Computed values

GaAl<sub>5</sub>PAs<sub>5</sub> [R3], neutral As-site vacancy (site 1 of 3), pure-element reservoirs, 24-atom supercell; LDA (remark: doubtful); formation enthalpy: 3.91 eV
Ag2BeS4Sn [I-4], vanadium atom occupying a tin lattice site, 1/4 substitution; r2SCAN; substitution energy: -1.20 eV
LaFeAl<sub>11</sub> [P-1], neutral H interstitial defect, 26-atom supercell; PBEsol; DOS near E<sub>F</sub> (about ±0.4 eV): 0.448 states/eV per atom
RuAgCuO<sub>4</sub> [Imma]; SCAN+rVV10; DOS near E<sub>F</sub> (about ±0.4 eV): 0.240 states/eV per atom; spin polarization near E<sub>F</sub>: -9.54 %; highest spin magnetic moment among all atomic sites: 1.835 Bohr magnetons
ordered In2Te0.25Se0.25S0.5 [Cm, monoclinic]; PET-OMAD-S (machine-learned potential); mean atomic volume: 25.8 Å^3/atom
Sc<sub>2</sub>Co<sub>3</sub>Al [P6<sub>3</sub>/mmc]; PBEsol; unit-cell parameter a: 5.008 Å; cell length c: 7.548 Å; calculated density: 5.951 g/cm^3; average nearest-neighbor distance: 2.504 Å; minimum atomic pair distance r<sub>min</sub>: 2.377 Å
B19 VPt [Pmma], (001) surface, 9.5 Å film; BEEF-vdW; work function Φ: 5.24 eV
In2CoNiSb2 [R3m], (11-20) surface, 6.5 Å film; MACE-MPA-0 (machine-learned potential); surface energy γ: 0.63 J m-2
Pd<sub>2</sub>Au<sub>8</sub>Ag [C2/m]; PBEsol; mean atomic volume: 16.7 Å^3/atom
YRuSn<sub>2</sub> (001) surface [Cmcm], 3.7 Å thin film; MS0; DOS near E<sub>F</sub> (about ±0.2 eV): 1.093 states/eV per atom
TiNbGe (100) surface [P4/nmm], 10.8 Å thin film; PBEsol; work function Φ: 4.01 eV
lithium peroxide (LiO) [P-6m2]; HSE06; unit-cell parameter a: 3.101 Å; cell length c: 3.941 Å; calculated density: 2.322 g/cm^3; average nearest-neighbor distance: 1.774 Å; minimum atomic pair distance r<sub>min</sub>: 1.494 Å; vs measured: LiO (P63/mmc): density 2.31 g/cm³
HfCuSi<sub>2</sub>, film, in (100) orientation,, around 7 Å in thickness; r2SCAN; DOS near E<sub>F</sub> (about ±0.2 eV): 0.528 states/eV per atom
ZrNi<sub>3</sub>Ge<sub>2</sub>Si<sub>2</sub> [Pm], neutral Si-site vacancy (10-fold site), pure-element reservoirs, 32-atom supercell; r2SCAN (remark: doubtful: a label or description may not fit the structure that was computed); formation enthalpy: 0.66 eV
Hf<sub>2</sub>TiCrC<sub>4</sub> [C2/m]; PBEsol; minimum atomic pair distance r<sub>min</sub>: 2.121 Å
Ta2CrSe6 [C2/m], sheet, 2 layers; r²SCAN+rVV10; magnetization M: 0.28 Bohr magnetons per atom